Simulation summary

Q: What does r2SCAN meta-GGA give for recoil-free γ-ray resonance absorption by iridium-193 in PuNi3-type Ir3Y?
A: The average isomer shift relative to Ir metal is 0.91 mm/s.

Q: What does r2SCAN with spin–orbit coupling give for KMgBi in P4/nmm?
A: The energy separation of the spin-split valence bands is 0.00 meV, the linear-in-k valence-band spin-splitting parameter is 0.00 eV Å, the CB spin splitting is 0.00 meV and the spin-splitting coefficient αCB is 0.00 eV Å.

Task: estimate the r2SCAN meta-GGA result for Ba2Pd2Ag15 in R-3m.
Answer: mean atoms-in-molecules (AIM) basin volume for Ba 26.0 Å3, mean atoms-in-molecules (AIM) basin volume for Pd 19.6 Å3 and mean atoms-in-molecules (AIM) basin volume for Ag 19.5 Å3

Q: What does HSE06 hybrid DFT give for BaSiH6 in R-3m?
A: The theoretical minimum direct band gap is 4.10 eV and the theoretical energy gap including spin-orbit interaction is 2.73 eV.

Task: estimate the r2SCAN meta-GGA result for NiCu2P in R3m.
Answer: real part ε1 of the complex permittivity for 633 nm light 0.22 and ε″(633 nm) 17

Task: estimate the r2SCAN+rVV10 result for Sr2Sn(Se4)(OH)6·6H2O in P-1.
Answer: bulk modulus B 34 GPa

Q: What does r2SCAN meta-GGA give for YbSc3(BO3)4 in P-1?
A: The magnitude of the Yb spin magnetic moment with spin-orbit coupling is 0.86 μ_B and the total spin magnetic moment with spin-orbit coupling is 0.92 μB per formula unit.

Task: estimate the r2SCAN+rVV10 result for Y3Sb2Te in Immm, orthorhombic.
Answer: density of states at the Fermi energy including spin-orbit interaction 0.30 per eV per atom

In experiments on ZnS (sphalerite, F-43m), the band gap is 3.6 eV and the band gap is 3.6 eV (at Γ).
Task: estimate the HSE06 hybrid DFT result for 10H-ZnS in P63mc.
Answer: theoretical minimum direct band gap 3.39 eV and theoretical energy gap including spin-orbit interaction 3.37 eV

Q: What does r2SCAN meta-GGA give for La6Si2Sb in Immm, orthorhombic?
A: The net magnetic moment μ is 0.27 μ_B/atom.

Q: What does r2SCAN meta-GGA give for PtRhV2H in P4/mmm, tetragonal?
A: The interband ε2 at 0.5 eV is 35, the interband ε2 at 0.75 eV is 29, the interband ε2 at 1 eV is 29, the interband ε2 at 1.25 eV is 31, the interband ε2 at 1.5 eV is 39 and the interband ε2 at 2 eV is 41.

Task: estimate the r2SCAN meta-GGA result for Ga2Co3Mn in Cmmm, orthorhombic.
Answer: average Bader charge of Mn 0.55 e, average Bader charge of Co -0.34 e and average Bader charge of Ga 0.24 e

Task: estimate the r2SCAN meta-GGA result for AuRhTa2 in P4mm, tetragonal.
Answer: absorptive part ε2 of the interband dielectric function averaged from 800 to 2500 nm 32

Q: What does r2SCAN meta-GGA give for Rb3Mn2H9 in R-3c?
A: The number of 4p electrons per rubidium atom in filled states is 6.0, the rubidium 4p band centre (filled states only, valence band top at zero) is -11.10 eV, the number of 3d electrons per manganese atom in filled states is 5.4, the manganese 3d band centre (filled states only, valence band top at zero) is -2.93 eV, the number of 1s electrons per hydrogen atom in filled states is 1.4 and the hydrogen 1s band centre (filled states only, valence band top at zero) is -3.01 eV.

Task: estimate the r2SCAN meta-GGA result for Zn2Au8Y in C2/m, monoclinic.
Answer: mean atoms-in-molecules (AIM) basin volume for Y 13.4 Å3, mean atoms-in-molecules (AIM) basin volume for Au 19.8 Å3 and mean atoms-in-molecules (AIM) basin volume for Zn 11.3 Å3

Task: estimate the r2SCAN meta-GGA result for MnPt7 in Fm-3m.
Answer: formation enthalpy -0.27 eV per atom